Simulation summary

crystal & system & method & remark & result \\
\hline
cubic diamond (C) & interstitial Mn diffusion, path: the lowest for long-range travel, charge +1 & PBEsol & - & activation barrier for hopping 2.41 eV \\
Al adatom on the Al/Hf-terminated (111) surface of CrB-type HfAl & ideal surface with the energetically preferred termination & RPBE & the same calculation in r2SCAN missed its lab check on pure metals' adatoms & diffusion barrier E_m along [101̄] 0.76 eV; ΔE_f + ΔE_m for diffusive transport along [101̄], stoichiometric crystal at 300 °C 1.24 eV; migration energy barrier transverse to [101̄] 1.05 eV; diffusion activation energy normal to [101̄], including the defect formation energy, for the stoichiometric crystal at 300 °C 1.53 eV \\